## rhombohedral ZrSiC2 (space group #160), uniaxial ε_[0001] = +2.25%, ε_⊥ = 0
r²SCAN results
calculated E_g (direct): 1.235 eV

## chalcopyrite copper indium diselenide (space group #122)
LAK results
calculated E_g (direct): 0.360 eV
observed: band gap 1.04 eV (chalcopyrite, 300 K)

## HfTi3O8 (space group C2/m), +2.4% biaxial strain in the (001) plane
GFN1-xTB (tight binding) results
calculated E_g (direct): 1.321 eV

## trigonal ordered In0.5Ga0.5Se (space group #156)
GLLB-SC results
calculated E_g (direct): 1.174 eV